Simulation summary

Calculations on the point defect Ti_i in diamond cubic silicon (in the lowest-lying minimum on its diffusion path) with HSE06 hybrid DFT (remark: the same calculation in r2SCAN missed its lab check) yield a relaxation volume in charge state +1 with the Fermi level at the valence band maximum of 8.8 Å3 and a relaxation volume at charge +1, Fermi level at the bottom of the conduction band of 6.0 Å3.
Calculations on the removal of one surface atom as GeBr(g) on Si0.5Ge0.5(100)(2×1) with one H per dimer atom, after H-to-Br exchange of 6.5 H/nm² (in-plane supercell area: 1.23 nm2) with RPBE//r2SCAN+rVV10 (remark: not checked against measurements; an upper bound; one random arrangement of the alloy) yield an energy required for removal at the least strongly held site found, any ligands being taken from the surface of 3.58 eV.